Task: estimate the r2SCAN+rVV10 with HSE06 band edges result for Fm-3m TiN(100) on P63/mmc GaS(0001) (remark: this method failed a lab check: a barrier's change between two metals on one substrate).
Answer: electron injection barrier 0.193 eV and hole injection barrier 2.08 eV

Task: estimate the r2SCAN+rVV10 result for monolayer GeS/TaN(110) (remark: the sheet didn't stay whole).
Answer: energy per unit area to separate the interface into unrelaxed slabs 3.02 J/m², interlayer distance 2.15 Å, WF of the contact 4.59 eV and change in E<sub>vac</sub> after adding the 2D layer -0.431 eV